{"compound": "bare Mo(110) versus amorphous Si3N4 with 4.3 F and 4.3 NH per nm²", "system": "initial uptake of MoCl5 after the inhibitor aniline (100 Pa; a layer with a one-molecule gap in each cell wherever it stays), 10 Pa precursor partial pressure", "method": "transition-state theory on r2SCAN+rVV10 (no better than guessing on published processes)", "remark": "this method missed its lab check on sticking probabilities; first steps on ideal surfaces, not a film's selectivity; one patch of a glass that a learned potential made; the limits are for a further step that takes 1 s or no time; the slab has a lower form; this approach missed its lab check on selectivity; uptake on Mo(110) may be too high", "lower limit of log10 of the uptake rate on Mo(110) over that on fluorinated Si3N4 (250 °C)": 0.5, "lower limit of log10 of the uptake rate on Mo(110) over that on fluorinated Si3N4 (400 °C)": 1.3, "lower limit of log10 of the uptake rate on Mo(110) over that on fluorinated Si3N4 (550 °C)": 1.8, "upper limit of log10 of the uptake rate on Mo(110) over that on fluorinated Si3N4 (250 °C)": 3.7, "upper limit of log10 of the uptake rate on Mo(110) over that on fluorinated Si3N4 (400 °C)": 3.8, "upper limit of log10 of the uptake rate on Mo(110) over that on fluorinated Si3N4 (550 °C)": 3.9}